First-principles data

compound & case & method & remark & result \\
\hline
Si$_{44}$N$_{62}$H$_{26}$ supercell representing amorphous SiN:H with 20 at% H & reaction Si-N + H2O → Si-OH + H-N of one molecule with one Si-N bond, attack at the Si of one SiN4 unit, 1.76 Å bond taken as typical, leaving N shared by 3 Si at 120° and 122° to this bond & rev-vdW-DF2 on r2SCAN+rVV10 geometries & the same calculation in r2SCAN+rVV10 missed its lab check on reaction energies; the glass is a bond-switching model; other bonds change too; the attacked bond doesn't fully break & reaction energy ΔE referenced to the isolated molecule and the bare glass, negative if favorable 1.44 eV \\
CHC* → C2* + H* on the Si-terminated NiSi$_2$(111) surface & - & r2SCAN+rVV10//rev-vdW-DF2 & not checked against measurements & ΔE$_{rxn}$ (species adsorbed separately) 0.39 eV \\